We ran rev-vdW-DF2 on SiCl4(ads) on clean Pd(111) (intact molecule, surface coverage 0.95 nm^-2) (remark: at best metastable, as a reacted form is lower in r2SCAN+rVV10) and found that its shortest bond from adsorbate Si to surface Pd is 2.35 angstrom.